First-principles data

Au2Br7Rb [C2/c] (no spin) was studied in r2SCAN+rVV10, where its ρ equals 5.48 g/cm³ and its atomisation energy per atom equals 2.44 eV/atom.

Within r2SCAN+rVV10, PdSiBr7 [P-1] is found to have a ρ of 4.05 g/cm³, an energy relative to competing phases of 29 meV/atom and an atomisation energy per atom of 2.80 eV/atom.

Within r2SCAN+U, Fe2MnO6Tc [R3] is found to have a ρ of 5.63 g/cm³ and an energy relative to competing phases of 26 meV/atom.

c-silicon was studied in PBE, where its ρ equals 2.28 g/cm³, its energy relative to competing phases equals 0 meV/atom and its atomisation energy per atom equals 4.56 eV/atom. As measured, it has a density of 2.33 g/cm³ (diamond type) and a cohesive energy of 446 kJ/mol (0 K).